Formula  Case  Theory  Remark  Orders of magnitude by which uptake on Ru(0001) is faster than on Si3N4 at 150 °C  Orders of magnitude by which uptake on Ru(0001) is faster than on Si3N4 at 250 °C  Orders of magnitude by which uptake on Ru(0001) is faster than on Si3N4 at 350 °C
bare Ru(0001) versus amorphous Si3N4 with 4.3 NH2 and 4.3 NH per nm²  initial uptake of tricarbonyl(2,3-dimethylbutadiene)ruthenium after the inhibitor 3-hexyne (100 Pa; a layer with a one-molecule gap in each cell wherever it stays), precursor at 10 Pa  transition-state theory on r2SCAN+rVV10 (no better than guessing on published processes)  this method missed its lab check on sticking probabilities; first steps on ideal surfaces, not a film's selectivity; one patch of a glass that a learned potential made; the slab has a lower form; this approach missed its lab check on selectivity; uptake on Ru(0001) is rough  1.3  0.6  0.1